| Formula | System | Functional | Remark | Gibbs free energy barrier at 80 °C (largest rise from the reactants or any preceding minimum) [kJ mol⁻¹] | log10 of the Eyring rate constant per bond (s⁻¹) at 80 °C and 1 M etchant |
|---|---|---|---|---|---|
| the aqueous cleavage of the Si-O bond of Si(GeH3)3-OH (a cluster model of SiGe) by HF2⁻ | 3 further explicit waters, etchant at 1 mol/L, associative path | ωB97M-V/SMD//B3LYP-D4 | this method missed its lab check; the change with temperature is unreliable | 60.4 | 3.9 |